Simulation summary

glassy InGaZnO4, O atom (bonded to 1 Ga and 3 Zn; 3.10 Å from the defect) at an O vacancy (charge 0; the missing O was bonded to 2 In, 1 Ga and 1 Zn; nearest metals Ga at 1.4 Å, In at 2.0 Å, Zn at 2.5 Å, In at 2.7 Å and Zn at 3.2 Å); r2SCAN (remark: such values missed their lab check; a learned potential made the glass); ¹⁷O NMR quadrupolar coupling parameter C_Q: -4.04 MHz; asymmetry ηQ of the quadrupole coupling tensor: 0.18
glassy In2O3, O atom (bonded to 4 In; 3.65 Å from the defect) (the lower in coupling of 2 such) at an O vacancy (charge +2; the missing O was bonded to 3 In; nearest metals In at 2.2 Å, In at 2.6 Å, In at 2.7 Å, In at 3.4 Å and In at 3.7 Å); HSE06 on r²SCAN geometries (remark: such values missed their lab check; a learned potential made the glass; includes a lasting rearrangement of the glass); ¹⁷O NMR quadrupolar coupling parameter C_Q: -2.56 MHz
amorphous InGaZnO_x (In/Ga/Zn molar ratio 1/1/2), O atom (bonded to 1 In, 1 Ga and 1 Zn; 3.31 Å from the defect) at interstitial H (charge +1; as a hydroxyl; nearest metals Ga at 2.4 Å, Zn at 2.5 Å, Ga at 3.2 Å, In at 3.3 Å and In at 3.6 Å); HSE06 on r²SCAN geometries (remark: such values missed their lab check; a learned potential made the glass); ¹⁷O NMR quadrupolar coupling parameter C_Q: 4.71 MHz
amorphous InGaZnO_x (In/Ga/Zn molar ratio 2/1/2), O atom (bonded to 3 In; 3.40 Å from the defect) at an O vacancy holding one H (charge +1; as H on metal; the missing O was bonded to 3 In and 1 Ga; nearest metals Ga at 1.9 Å, In at 2.2 Å, In at 2.4 Å, In at 2.5 Å and Ga at 3.4 Å); HSE06 on r²SCAN geometries (remark: such values missed their lab check; a learned potential made the glass); ¹⁷O NMR quadrupolar coupling parameter C_Q: 5.82 MHz
amorphous InGaZnO_x (In/Ga/Zn molar ratio 2/1/1), O atom (bonded to 2 In, 1 Ga and 1 Zn; to 1 In, 1 Ga and 1 Zn without the defect; 4.00 Å from the defect) at interstitial H (charge -1; as a hydroxyl; nearest metals In at 2.6 Å, In at 2.7 Å, Zn at 2.8 Å, Ga at 2.8 Å and Zn at 3.2 Å); LAK on r²SCAN geometries (remark: such values missed their lab check; a learned potential made the glass; it may ionize in a larger cell; metals trap two of the electrons, and in HSE06 such forms are almost never as stable as charge +1); ¹⁷O NMR quadrupolar coupling parameter C_Q: -2.68 MHz
amorphous InGaZnO_x (In/Ga/Zn molar ratio 1/3/2), O atom (bonded to 1 In and 2 Ga at 1.86 to 2.24 Å), melt-quench model no. 7, without defects; HSE06 on r²SCAN geometries (remark: such values missed their lab check; a learned potential made the glass); ¹⁷O NMR quadrupolar coupling parameter C_Q: 6.37 MHz
glassy Ga2O3, O atom (bonded to 3 Ga at 1.83 to 1.98 Å), melt-quench model no. 2, without defects; r2SCAN (remark: such values missed their lab check; a learned potential made the glass); ¹⁷O NMR quadrupolar coupling parameter C_Q: 5.20 MHz; asymmetry ηQ of the quadrupole coupling tensor: 0.32
amorphous InGaZnO_x (In/Ga/Zn molar ratio 1/1/4), O atom (bonded to 2 In and 2 Zn; 3.49 Å from the defect) at an O vacancy holding one H (charge -1; as H on metal; the missing O was bonded to 1 Ga and 2 Zn; nearest metals Zn at 1.6 Å, Zn at 1.7 Å, Zn at 2.1 Å, Zn at 2.2 Å and Zn at 3.3 Å); LAK on r²SCAN geometries (remark: such values missed their lab check; a learned potential made the glass; it may ionize in a larger cell; metals trap two of the electrons, and in HSE06 such forms are almost never as stable as charge +1; includes a lasting rearrangement of the glass); ¹⁷O NMR quadrupolar coupling parameter C_Q: -1.83 MHz
a-In-Ga-O (cation ratio In:Ga = 1:5), O atom (bonded to 3 Ga; 3.36 Å from the defect) at interstitial H (charge -1; as H on metal; nearest metals Ga at 1.7 Å, In at 2.0 Å, Ga at 3.1 Å, Ga at 3.2 Å and Ga at 3.2 Å); LAK on r²SCAN geometries (remark: such values missed their lab check; a learned potential made the glass; usually not the lowest form at this charge; includes a lasting rearrangement of the glass); ¹⁷O NMR quadrupolar coupling parameter C_Q: 4.26 MHz
amorphous InGaZnO_x (In/Ga/Zn molar ratio 1/2/1), O atom (bonded to 2 In and 1 Ga; 2.96 Å from the defect) at interstitial H (charge -1; as a hydroxyl; nearest metals In at 2.5 Å, In at 2.6 Å, In at 2.6 Å, Ga at 2.9 Å and In at 3.0 Å); LAK on r²SCAN geometries (remark: such values missed their lab check; a learned potential made the glass; it may ionize in a larger cell; metals trap two of the electrons, and in HSE06 such forms are almost never as stable as charge +1; includes a lasting rearrangement of the glass; the sign means little, as η is near 1); ¹⁷O NMR quadrupolar coupling parameter C_Q: -3.88 MHz
amorphous InGaZnO_x (In/Ga/Zn molar ratio 2/2/1), O atom (bonded to 2 Ga; 3.29 Å from the defect) at interstitial H (charge +1; as a hydroxyl; nearest metals Ga at 2.5 Å, Ga at 2.5 Å, In at 2.6 Å, Ga at 2.7 Å and In at 3.1 Å); HSE06 on r²SCAN geometries (remark: such values missed their lab check; a learned potential made the glass); ¹⁷O NMR quadrupolar coupling parameter C_Q: -6.03 MHz
amorphous In-Ga-Zn oxide (In:Ga:Zn = 3:1:1), O atom (bonded to 3 In; 3.00 Å from the defect) at an O vacancy holding one H (charge -1; as H on metal; the missing O was bonded to 2 In and 1 Zn; nearest metals In at 1.6 Å, In at 2.1 Å, In at 2.2 Å, Zn at 2.6 Å and Zn at 3.1 Å); r2SCAN (remark: such values missed their lab check; a learned potential made the glass; it may ionize in a larger cell; metals trap two of the electrons, and in HSE06 such forms are almost never as stable as charge +1); ¹⁷O NMR quadrupolar coupling parameter C_Q: -3.71 MHz; asymmetry ηQ of the quadrupole coupling tensor: 0.53
amorphous In-Zn oxide (In:Zn = 1:5), O atom (bonded to 4 Zn at 1.87 to 2.11 Å), defect-free, quenched sample 1; r²SCAN with semicore states (remark: such values missed their lab check; a learned potential made the glass); ¹⁷O NMR quadrupolar coupling parameter C_Q: -2.49 MHz
amorphous In-Zn oxide (In:Zn = 1:3), O atom (bonded to 2 In and 1 Zn; 3.92 Å from the defect) at an O vacancy (charge +2; the missing O was bonded to 1 In and 3 Zn; nearest metals Zn at 1.7 Å, In at 2.0 Å, Zn at 2.6 Å, Zn at 3.1 Å and Zn at 3.2 Å); HSE06 on r²SCAN geometries (remark: such values missed their lab check; a learned potential made the glass); ¹⁷O NMR quadrupolar coupling parameter C_Q: 4.15 MHz
amorphous InGaZnO_x (In/Ga/Zn molar ratio 3/1/2), O atom (bonded to 1 Ga and 3 Zn; 2.95 Å from the defect) at interstitial H (charge +1; as a hydroxyl; nearest metals Zn at 2.4 Å, In at 2.5 Å, In at 2.7 Å, Ga at 3.0 Å and In at 3.0 Å); HSE06 on r²SCAN geometries (remark: such values missed their lab check; a learned potential made the glass); ¹⁷O NMR quadrupolar coupling parameter C_Q: -0.62 MHz
amorphous InGaZnO_x (In/Ga/Zn molar ratio 3/2/1), O atom (bonded to 2 In and 1 Ga; 3.08 Å from the defect) at an O vacancy holding two H (charge +2; as one H on metal and a hydroxyl; the missing O was bonded to 2 In, 1 Ga and 1 Zn; nearest metals Ga at 1.9 Å, Zn at 2.4 Å, In at 2.7 Å, In at 3.0 Å and In at 3.7 Å); r2SCAN (remark: such values missed their lab check; a learned potential made the glass); ¹⁷O NMR quadrupolar coupling parameter C_Q: 5.35 MHz; asymmetry ηQ of the quadrupole coupling tensor: 0.61